Calculated properties

* bilayer SnSe2 in antiparallel alignment as it slides from the AbC AcB to the AbC BaC configuration, +4% in-plane biaxial strain, sites labeled bottom to top, uppercase for anions and lowercase for cations: r2SCAN+rVV10 (remark: not checked against measurements) energy per unit length of a shear soliton (FK model) 0.756 eV/nm, energy per unit length of a tensile strain soliton (FK model) 1.197 eV/nm, width of a tensile stacking boundary according to the Frenkel-Kontorova model 4.46 nm